Calculated properties

When Sn_Si in the vicinity of the Si4O5N2/Si(001) interface (1.2 Å into the amorphous Si4O5N2 from interface 2, at a site bonded to 1 N + 3 O) is calculated with r2SCAN (remark: one site in one model; shallow levels aren't counted; includes a wider rearrangement of the stack), the stable charge across the gap of Si is 0.00 e.

We ran r2SCAN on V_O near the SiO2/Si(111) interface (5.3 Å into the amorphous SiO2 from interface 1, at a site bonded to 2 Si) (remark: one site in one model; shallow levels aren't counted) and found that its stable charge across the gap of Si is 0.00 e.